| formula | space group | case | theory | remark | ionization potential [eV] |
|---|---|---|---|---|---|
| (11-20) Pb2STe surface | R-3m, rhombohedral | 4.4 Å film | HSEsol | - | 5.26 |
| Al3Se2S | - | sheet | DFT-PBE | - | 5.91 |
| (111) cuprite-type disilver oxide surface | - | 5.4 Å film | vdW-DF-C09 | - | 5.31 |
| GeSb2SeTe3 | R3m, rhombohedral | sheet, 1 layer | DFT (LDA) | doubtful | 5.86 |
| ZnGeCl6 | - | neutral Ge-on-Zn antisite in a sheet, 32-atom cell | DFT-PBE | - | 6.77 |
| (10-10) wurtzite lithium chloride surface | - | 13.6 Å film | DFT-HSE06 | - | 8.49 |
| (11-20) SnSi2Ge3 surface | P3m1, trigonal | 8.1 Å film, hydrogen-capped | DFT-PBEsol | - | 4.52 |
| KLiAu2S2 | Amm2 | (010) surface, 8.8 Å film | DFT-PBEsol | doubtful: the cells may differ in a second way, such as a distortion that only some of them made, so their differences needn't come from the stated change | 4.60 |
| (100) BiLiSeTe surface | Pmn21, orthorhombic | 4.4 Å film | DFT (LDA) | - | 5.07 |
| GST-124 | R3m, rhombohedral | sheet, 2 layers | r2SCAN+rVV10 | doubtful | 4.21 |
| (010) sodium plumbite surface | P212121, orthorhombic | 13.5 Å film | DFT-r2SCAN | - | 4.13 |
| (010) Ga2AsN surface | Cm, monoclinic | 16.0 Å film | HSE06@PBE | - | 5.57 |
| germanium(IV) oxide | - | (001) film, about 9 Å thick | optB88-vdW | - | 7.28 |
| AlBN2 | - | sheet | SCAN | - | 5.53 |
| (010) Al2In2BAs5 surface | Cm, monoclinic | 4.0 Å film | DFT-PBEsol | - | 5.42 |
| (100) hafnium titanate surface | P-421m, tetragonal | 7.1 Å film | DFT-PBEsol | - | 7.64 |
| CdCl2-type nickelous chloride | - | sheet, 3 layers | PBE+D3(BJ) | - | 6.54 |
| GaIn2Sb3Te9 | - | sheet | DFT-PBEsol | doubtful | 5.08 |
| GaInPAs | - | (11-20) film, about 8 Å thick (on the ordered crystal's own axes) | DFT-PBE | - | 5.21 |
| CoC2N2S2 | C2/m, monoclinic | sheet, 1 layer | r2SCAN+rVV10 | - | 5.15 |
| (11-20) Al2AsSb surface | P3m1, trigonal | 10.4 Å film | DFT-HSE06 | - | 5.42 |
| (11-20) Zn3HgS4 surface | P3m1, trigonal | 3.9 Å film | DFT-PBEsol | - | 6.17 |
| zirconium(IV) oxide | - | (001) film, about 8 Å thick, with Sn for the outermost Zr | DFT-PBE | - | 6.05 |
| (110) silver indium ditelluride chalcopyrite surface | - | 6.7 Å film | DFT-PBE | - | 5.15 |